Computed values

AFQMC on cohesion (with the RPA's size correction) predicts that AgCdF3 [R3c] has an auxiliary-field QMC cohesive energy E_coh of 3.19 eV/atom and a fraction of the cohesive energy due to electron correlation of 33.1 %.
r2SCANh gives Mg4VO5 [C2/m] a r²SCANh bandgap E_g of 3.20 eV and a difference between the direct and fundamental band gaps (r2SCANh) of 0.09 eV.
derived from the RPA on the spins' coupling (on r2SCAN+U's orbitals) gives MnAsO4 [P21/c] (remark: too small to rank the orders) an absolute RPA energy difference between the ferromagnetic state and the lowest-energy competing magnetic order of 2 meV per magnetic atom.
r2SCAN+rVV10 gives the (010) surface of InAsSe3 [Cmc21] an E_surf of 0.15 J/m2.
r2SCAN gives NiZr2N2 [I4/mmm] a formation energy from the elements of -1.56 eV/atom.
r2SCAN predicts that Fe2Ir3 [R-3m] has a spin-spiral energy gain over the lowest collinear state of 0.0 meV per magnetic atom, a deviation from collinearity of the nearest mutually rotated spins in the spin spiral of 0.00 degrees and a turn angle per unit length of the magnetic spiral of 0 ° per nm.
r2SCAN predicts that the (110) surface of Te2SeO7 [Pmn21] has an E_surf of 0.32 J/m2.
r2SCAN+rVV10 predicts that BaSi6N8 [Imm2] has a volume of 11.9 Å^3/atom.